LDA gives Nb4AsP3 in #5 (-3% isotropic strain within the (001) plane) an avg. in-plane stress (+ = tension) of -16.32 GPa.
PET-OMat-S (machine-learned potential) predicts that Sc2InAl2N5 in #71 (uniaxial strain ε = -3% along [100]) has a ΔE vs. the undeformed cell of 12.53 meV/atom and a uniaxial stress (+ tensile, − compressive) of -12.74 GPa.